4H-SiC, silicon-titanium pair ($\mathrm{Si_{C}}$–$\mathrm{Ti_{Si}}$), 4H polytype, charge +3, spin 1/2, on the quasi-cubic site of C and the quasi-cubic site of Si, about Cs symmetry, nucleus: C with 4 Si at 1.88 to 1.91 Å, 3.21 Å from the atom with the most spin, mean of 2 alike; r2SCAN on HSE06 geometries (remark: the ground state is unsure); net spin on the atom (in its Voronoi cell) 0.058 electrons
TiF3 adsorbed on Si/Ti-terminated Ti5Si3(0001); optB88-vdW//rev-vdW-DF2 (remark: the same calculation in rev-vdW-DF2 missed its lab check on binding energies; the program warned about an electronic state); harmonic free energy of adsorption at 10 Pa (200 °C) -2.14 eV; harmonic free energy of adsorption at 10 Pa (300 °C) -1.85 eV; harmonic free energy of adsorption at 10 Pa (400 °C) -1.57 eV
(2×1)-reconstructed Si$_{0.5}$Ge$_{0.5}$(100) with each dimer atom capped by a single Cl, C atom (in C5H5; bonded to H and 2 C; one of 3 alike) of reacted MgCp2 (turned into C10H10ClMg (with Cl from the slab, on Cl and Si)), surface concentration Γ = 0.82 nm⁻²; r2SCAN ΔSCF on r2SCAN+rVV10 geometries (remark: not checked against measurements; one random arrangement of the alloy; other products may be lower; less sure, as electrons probably drifted into a level that the hole pulls down); core-level C 1s binding-energy shift (relative to C bonded to H, 2 C and Mg in gaseous MgCp2) -0.27 eV; final-state (screening) part of the C 1s shift (relative to C bonded to H, 2 C and Mg in gaseous MgCp2) -1.94 eV
amorphous mixed oxide of indium, gallium and zinc in the atomic proportions 2:1:3, In atom (bonded to 6 O; 3.97 Å from the defect) at interstitial H (charge -1; as H on metal; nearest metals Zn at 1.7 Å, Ga at 1.8 Å, In at 2.6 Å, Ga at 3.0 Å and Zn at 3.0 Å); LAK on r2SCAN geometries (remark: such values missed their lab check, which had only other elements; a learned potential made the glass; usually not the lowest form at this charge; the sign means little, as η is near 1); quadrupole coupling C_Q of ¹¹⁵In 135 MHz
NiSi in Pnma, freestanding (001) thin film (t = 1.11 nm), 16 atomic layers, Si termination top and bottom, bulk-truncated d$_{12}$(Si–Ni) = 0.59 Å, ordered F adatoms (5.9 nm⁻²) on the top face only, 300 K, I ∥ [010]; PBEsol on rescaled r2SCAN geometries (remark: not checked against measurements); ballistic conductance per width 8.39 G₀/nm; ballistic conductance per cross-sectional area 0.585 ×10¹⁵ S/m²; ratio to the bulk's ballistic conductance per area 1.01; ratio to the bulk's conductivity (at the same constant relaxation time) 0.822; ratio to the clean film's ballistic conductance (along the same crystal direction) 1.06
amorphous mixed oxide of indium, gallium and zinc in the atomic proportions 1:2:1, In atom (neighbours O at 2.08, 2.10, 2.15, 2.20, 2.36 and 2.54 Å; nearest metal Ga at 3.06 Å; 4.1 Å from the defect) at an O vacancy holding one H (charge 0; as H on metal; the missing O was bonded to 1 In, 1 Ga and 1 Zn; nearest metals Zn at 1.7 Å, Ga at 2.0 Å, In at 2.6 Å, Ga at 3.1 Å and Ga at 3.3 Å); HSE06 on r2SCAN geometries (remark: a learned potential made the glass; it may ionize in a larger cell; this form is never the stable one in HSE06); net s spin on the atom (in its PAW sphere) 0.003 electrons; net p spin on the atom (in its PAW sphere) 0.000 electrons; net d spin on the atom (in its PAW sphere) 0.000 electrons
HCl-adsorbed Cu$_{2}$O(111) (surface density 7.3 HCl nm⁻², no preadsorbed species), A = 1.24 nm² per surface cell; r2SCAN+rVV10 (remark: a rebuilt layer, which a real surface needn't reach; from a provisional projection); mean ICOHP of the intact back bonds to Cu, O before the modification (surface Cu bonded to 1 Cl of the added atoms) -1.30 eV; mean ICOHP of the intact back bonds to Cu, O after the modification (surface Cu bonded to 1 Cl of the added atoms) -1.21 eV
In substituted at the Ru position in non-crystalline Ru$_{70}$Ta$_{30}$, averaged over sites; RPBE on r2SCAN geometries (remark: not checked against measurements; a learned potential made the glass; only 2 sites gave a value; sites were chosen for an easy hop of the host's atom); binding energy to a neighbouring Ru vacancy (positive if they attract) 0.67 eV; barrier to hop into a neighbouring Ru vacancy 0.13 eV
gaseous SrCl2, name: strontium dichloride; binary-encounter-Bethe (BEB) theory on G0W0 levels//ωB97X-D3(BJ) (remark: not checked against measurements); total electron-impact ionization cross section at 100 eV 10.6 Å²; total electron-impact ionization cross section at 200 eV 7.78 Å²; total electron-impact ionization cross section at 500 eV 4.29 Å²; total electron-impact ionization cross section at 1000 eV 2.53 Å²
hydroxyl-covered hexagonal La$_{2}$O$_{3}$(0001) bearing 10.0 OH groups per square nanometer, S atom (in SH; bonded to H, and to 2 La of the surface; accepting an H bond from O) of the adsorbed product of the step OH* + H2S → SH* + H2O, surface concentration Γ = 0.83 nm⁻²; r2SCAN ΔSCF on r2SCAN+rVV10 geometries (remark: not checked against measurements; one of several forms of this termination; the surface is metastable, as it has a lower form; the product may have lower forms; a little less sure, as it converged slowly); core-level S 2p3/2 binding-energy shift (relative to S bonded to 2 H in gaseous H2S) -4.88 eV; final-state (screening) part of the S 2p3/2 shift (relative to S bonded to 2 H in gaseous H2S) -2.41 eV
amorphous Hf2Si2O5N2, one H2O molecule, at one cell's bottleneck, in a ring of 2 Hf, 4 Si, 1 N and 5 O atoms, centred 1.72 Å from the nearest atom of the undisturbed glass, closest contact H to O 1.38 Å, at the transition state; r2SCAN+rVV10 (remark: a learned potential made the glass; for the intact gas, which may also react with the glass); Bader charge of the molecule -0.01 e; longest bond length in the molecule 0.988 Å; largest displacement of an atom of the glass 0.62 Å; strain energy of the glass 1.58 eV
gaseous AlH3(NEtMe2), name: (ethyldimethylamine)trihydridoaluminium (DMEAA); binary-encounter-Bethe (BEB) theory on G0W0 levels//ωB97X-D3(BJ) (remark: not checked against measurements); electron-impact ionization rate coefficient (Maxwellian electrons, kT = 2 eV) 4.7e-16 m³/s; electron-impact ionization rate coefficient (Maxwellian electrons, kT = 3 eV) 3.9e-15 m³/s; electron-impact ionization rate coefficient (Maxwellian electrons, kT = 5 eV) 2.5e-14 m³/s; electron-impact ionization rate coefficient (Maxwellian electrons, kT = 10 eV) 1.3e-13 m³/s
amorphous In-Ga-Zn oxide (In:Ga:Zn = 2:3:1), O atom (neighbours Ga at 1.81 Å (which has 4 O), In at 2.11 Å (6 O), In at 2.15 Å (5 O)), defect-free, quenched sample 8, 1 eV broadening, energy scale calibrated to ZnO's measured peak; r2SCAN with a full core hole (remark: not checked against measurements; a learned potential made the glass); peak cross-section of the O K-edge absorption (1st of 4 peaks) 1.21 Mb; peak cross-section of the O K-edge absorption (2nd of 4 peaks) 0.73 Mb; peak cross-section of the O K-edge absorption (3rd of 4 peaks) 0.55 Mb; peak cross-section of the O K-edge absorption (4th of 4 peaks) 0.29 Mb
AlInSSe$_{2}$ monolayer (α-In$_{2}$Se$_{3}$ type, Se-Al-S-In-Se bottom to top), coherent P reversal, clamped lattice, initial state: fourfold metal bottom, sixfold top, s = path length in all-atom coordinates, polar form = fourfold metal below; r2SCAN+rVV10 (remark: not checked against measurements); height of the middle anion above the metals' mean at s = 2.34 Å -0.11 Å; height of the middle anion above the metals' mean at s = 2.63 Å -0.20 Å; height of the middle anion above the metals' mean at s = 3.03 Å -0.31 Å; height of the middle anion above the metals' mean at s = 3.44 Å -0.39 Å; height of the middle anion above the metals' mean at s = 3.82 Å -0.44 Å; height of the middle anion above the metals' mean at s = 4.16 Å -0.47 Å
Ta5N6 in P63/mcm, W migration by the interstitial mechanism; r2SCAN; Bader charge of W (in the lowest state) 1.40 e; magnetic moment of W (in the lowest state) 0 μB; relaxation volume (in the lowest state) 7.9 Å³; shortest W-N distance (in the lowest state) 2.12 Å; shortest W-Ta distance (in the lowest state) 2.66 Å
amorphous mixed oxide of indium, gallium and zinc in the atomic proportions 2:1:1, H atom (neighbours In at 1.83 Å (which has 5 O), In at 1.91 Å (5 O); nearest O at 2.45 and 2.56 Å) at interstitial H (charge -1; as H on metal; nearest metals In at 1.8 Å, In at 1.9 Å, Zn at 2.7 Å, Zn at 3.0 Å and In at 3.2 Å); LAK on r2SCAN geometries (remark: such values missed their lab check, which had only other elements; a learned potential made the glass; usually not the lowest form at this charge); quadrupole coupling C_Q of ²H 0.058 MHz; field-gradient asymmetry η 0.39
amorphous In-Ga-Zn oxide (In:Ga:Zn = 2:1:2), O atom (bonded to 3 In; 3.08 Å from the defect) at an O vacancy holding two H (charge +2; as one H on metal and a hydroxyl; the missing O was bonded to 3 In and 1 Zn; nearest metals Zn at 1.9 Å, In at 2.1 Å, In at 2.2 Å, Ga at 3.7 Å and In at 3.8 Å); r2SCAN (remark: not checked against measurements; a learned potential made the glass; without the cell's charged background, about 0.2 eV higher per unit of positive charge; with the core hole its sign may differ); initial-state O 1s binding-energy shift (relative to its element's mean in the defect-free film) -0.46 eV; initial-state O 1s binding-energy shift (relative to the same atom without the defect) 0.13 eV
(111) face of bare silver, ordered monolayer of the alkyne C10H18 (R-C≡CH → RCC* + ½ H2, R = octyl); optB88-vdW on rev-vdW-DF2 geometries (remark: not checked against measurements; a small difference, which magnifies errors); reaction energy per added molecule (on going from 3.97 to 4.63 per nm², negative if favourable) -1.2 eV; reaction energy per added molecule (on going from 4.63 to 5.56 per nm², negative if favourable) -0.9 eV
the transition state of the gas-phase ligand exchange SiHCl3 + Si(CH3)3(N(CH3)2) → SiCl3N(CH3)2 + SiH(CH3)3, singlet path; ωB97X-D3(BJ); Si-H distance (breaking bond) 1.68 Å; Si-H Mayer bond order (breaking bond) 0.43; Si-N distance (breaking bond) 2.19 Å; Si-N Mayer bond order (breaking bond) 0.41; Si-N distance (forming bond) 1.80 Å; Si-N Mayer bond order (forming bond) 0.92
monoclinic ZrO2 in P21/c, interstitial Zr, net spin 0 μB at charge 0 and 1 μB at charge -1, in a metastable form at charge 0; DD-r2SCAN (remark: a lower electronic state was found; the carrier changes its orbital on the way; one vibration describes it poorly; from an extrapolated curve; such barriers missed their lab check, and real ones can be far lower); classical capture barrier from the configuration-coordinate curves (electron capture at charge 0) 0.07 eV; Marcus capture barrier (electron capture at charge 0) 0.01 eV
hydroxylated anatase TiO$_{2}$(001) with 4.7 terminal OH/nm², reaction OH* + N2H4 → NHNH2* + H2O (surface group's replacement), lateral cell area of 1.28 nm²; transition-state theory on RPBE//r2SCAN+rVV10 (remark: not checked against measurements; a barrierless path may exist); log10 of the rate of crossing the barrier in s⁻¹ (from the gas at 1 Torr, per free site, 100 °C) -12.5; log10 of the rate of crossing the barrier in s⁻¹ (from the gas at 1 Torr, per free site, 200 °C) -9.9; log10 of the rate of crossing the barrier in s⁻¹ (from the gas at 1 Torr, per free site, 300 °C) -8.1; log10 of the rate of crossing the barrier in s⁻¹ (from the gas at 1 Torr, per free site, 400 °C) -6.8
(111) face of bare iridium, ordered monolayer of the carboxylic acid C13H26O2 (R-COOH → RCOO* + ½ H2, R = dodecyl), 1-molecule cell, 5.24 molecules/nm²; BEEF-vdW on rev-vdW-DF2 geometries (remark: not checked against measurements); work function of the uncoated surface 5.72 eV
gas-phase reaction RhCl(PF3)2 + SiH4 → RhH(PF3)2 + SiH3Cl; ωB97M-V//PBE0-D3(BJ) (remark: not checked against measurements); Gibbs energy of reaction at 298 K and 1 bar -3 kJ/mol; Gibbs energy of reaction at 500 K and 1 bar -9 kJ/mol; Gibbs energy of reaction at 700 K and 1 bar -16 kJ/mol
fluorinated ($\bar{1}$11) facet of m-HfO$_{2}$ carrying 18.3 F per square nanometre, ligand transfer F* + CCl4 → Cl* + CFCl3, which hands Cl to a top Hf atom (originally bonded to 5 F and 3 O), A = 1.31 nm² per surface cell; transition-state theory on RPBE//r2SCAN+rVV10 (remark: r2SCAN+rVV10 missed its lab check on barriers; a lower path may exist; the starting site has a lower form; the surface is metastable, as it has a lower form); log10 of the rate of crossing the barrier in s⁻¹ (from the gas at 1 Torr, per free site, 150 °C) -23.1; log10 of the rate of crossing the barrier in s⁻¹ (from the gas at 1 Torr, per free site, 250 °C) -18.3; log10 of the rate of crossing the barrier in s⁻¹ (from the gas at 1 Torr, per free site, 350 °C) -15.1
H_i in the interfacial region of SiO$_{2}$ on Ge(001), 1.0 Å deep in the amorphous SiO$_{2}$ measured from interface #2, number of O bonds 1 for charge +1 e and 1 for charge -1 e; TASK (remark: one site in one model; includes a wider rearrangement of the stack; the H stays a proton, with its electrons on the stack's own atoms; the same calculation in HSE06 missed its lab check); effective correlation energy U (charge 0) 0.35 eV
K-doped antipolar orthorhombic Pbca ZrO$_{2}$ with 6.25% K on the cation sites and 4.69% charge-compensating O vacancies on the O sites, fully relaxed, single Zr$_{30}$K$_{2}$O$_{61}$ SQS; r2SCAN+rVV10; effective coordination number of K 6.2; mean bond length of K 2.597 Å; effective coordination number of Zr 6.5; mean bond length of Zr 2.137 Å; effective coordination number of O 3.3; mean bond length of O 2.137 Å
(101)-oriented α-cristobalite SiO$_{2}$ with a single-silanol surface concentration of 4.9 × 10¹⁴ cm⁻², C atom (in a molecule with no bond to the surface; bonded to 3 H and C; one of 6 alike) of intact adsorbed W(NtBu)2(NMe2)2, surface concentration Γ = 0.61 nm⁻²; PBEsol ΔSCF on r2SCAN+rVV10 geometries (remark: its lab check passed, but had no case like this); core-level C 1s binding energy (from the vacuum level of the adsorbate-free surface, calibrated to one measured line) 290.13 eV
reaction Al(N(CH3)2)2(CH3O)* → Al(N(CH3)2)(CH3O)* + N(CH3)2* on Al-terminated D023-ZrAl3(110); r2SCAN+rVV10//rev-vdW-DF2 (remark: the same calculation in rev-vdW-DF2 missed its lab check); activation barrier from the adsorbed reactant 0.91 eV; energy of the transition state relative to the gas-phase reactant -2.75 eV
CH$_{3}$CHCH$_{3}$ on Al-terminated NiAl(100); rev-vdW-DF2; net Bader charge on the adsorbate -0.76 e; work function change on adsorption (one adsorbate per 1.0 nm²) -0.12 eV; highest harmonic wavenumber of the adsorbate 2948 cm-1
zinc-blende GaP, sulfur-zinc pair ($\mathrm{S_{P}}$–$\mathrm{Zn_{Ga}}$), charge 0, atom: S with 3 Ga at 2.40 to 2.41 Å and 1 Zn at 2.49 Å, part of the defect; HSE06 ΔSCF on r2SCAN geometries (remark: such values missed their lab check, which had only other elements; one k-point can split like atoms by about 0.3 eV); core-level S 2p binding-energy shift (relative to S on P's site at charge +1) -0.51 eV
an adatom of Ni on the S face on free-standing monolayer MoSSe (Janus 2H); HSE06 (remark: such values missed their lab check); transition level above valence band (+1/0) 1.04 eV; transition level below conduction band (+1/0) 1.06 eV; transition level relative to the vacuum level (+1/0) -5.03 eV
pyridine adsorbed on Si(100)-(2×1), with one Br on each dimer atom, coverage 0.85 per nm², intact; ωB97M-V//r2SCAN+rVV10 (remark: not checked against measurements); adsorption energy (negative if bound) -0.39 eV